{"formula": "C2GeSi5", "sg": "#8", "xc": "GGA-PBE", "shortest interatomic distance d_min [Å]": 1.743}
{"formula": "(110)-oriented alpha-tin surface", "sg": "#227", "case": "film thickness: 4.6 Å, termination: H", "xc": "GGA-PBE", "ionization potential (IP) [eV]": 4.87}
{"formula": "SiGe7", "sg": "#25", "case": "neutral missing Ge atom (site 2 of 5), simulation box of 32 atoms", "xc": "GGA-PBE", "average outward relaxation of the first-neighbor shell around the defect [Å]": -0.232, "maximum host-atom displacement [Å]": 0.266}
{"formula": "Sc2AlInO6", "sg": "R3", "xc": "GGA-PBEsol", "formation energy per atom [eV/atom]": -2.96}